Computed values

A neutral scandium-on-arsenic antisite in SrScAs (P4/nmm) (periodic cell with 48 atoms) was studied in TM, where its N(E) within ~0.4 eV of E_F equals 1.004 states/eV per atom.
Within r2SCAN+D3(BJ), a neutral In-on-Mg antisite in MgInAl (I4mm) (27-atom cell, from the pure elements) (remark: doubtful: it includes the strain energy of another functional's geometry) is found to have a ΔE_f of 0.2 eV.
corundum-type Ti2O3 (R-3c) was studied in MACE-MPA-0 (machine-learned potential), where its formation energy equals -3.0 eV per atom. Experiment gives Ti2O3 (R-3c) a formation enthalpy of -1518 kJ/mol (α, 298 K).
Pt5S2Se6Te2 (Cm) was studied in GFN1-xTB (tight binding), where its N(E) within ~0.4 eV of E_F equals 0.304 states/eV per atom.